wurtzite AlN(0001) capacitor with short-circuited Al(001) electrodes, 8 cation planes thick, fcc Al strained to fit the film, abrupt single-domain model, at the interface that the polarization points away from by r2SCAN+rVV10 (remark: not checked against measurements; an electrode reconstructed) => areal density of N(film)–Al(electrode) contacts 12.0 per nm², closest N(film)···Al(electrode) contact 1.92 angstrom, average N(film)–Al(electrode) bond length 1.94 angstrom